crystal  symmetry  case  method  remark  result
elemental silicon-I  -  N at a substitutional site paired with Au at a substitutional site (N_Si–Au_Si), q = 0, S = 1, approx. C3v  PBEsol on HSE06 geometries  the ground state is unsure  net spin on all the Au atoms 0.33 electrons; net spin on all the N atoms 0.02 electrons; net spin on all the Si atoms 1.65 electrons
α-quartz SiO2  P3221  interstitial Au, charge 0, spin 1/2, about C1 symmetry  PBEsol on HSE06 geometries  this charge is never the stable one  net spin on all the Au atoms 0.41 electrons; net spin on all the O atoms 0.51 electrons; net spin on all the Si atoms 0.08 electrons
monoclinic HfO2  P21/c  Au on Hf's site, charge +2, spin 1/2, about C1 symmetry  DFT-HSE06  -  net spin on all the Au atoms 0.00 electrons; net spin on all the Hf atoms -0.03 electrons; net spin on all the O atoms 1.03 electrons
β-trisilicon tetranitride  -  substitutional Au impurity at the Si site (Au_Si), q = 0, S = 1/2, approximately C1 symmetry  r²SCAN on HSE06 geometries  the ground state is unsure  net spin on all the Au atoms 0.28 electrons; net spin on all the N atoms 0.68 electrons; net spin on all the Si atoms 0.03 electrons